DFT results

| Formula | Symmetry | Case | Method | Calculated energy band gap [eV] |
|---|---|---|---|---|
| Cd4Se3Te | R3m | (11-20) surface, 8.7 Å film | HSE | 2.13 |
| orthorhombic ordered Sr0.5Ca0.5Cl2 | Cmmm | - | TPSSh | 6.57 |
| rhombohedral InYSe3 | R3m | 2D form, 3-layer-thick film | HISS | 0.00 |
| hexagonal PdNi3Co4 | P-6m2 | - | PBEsol+DMFT | 0.00 |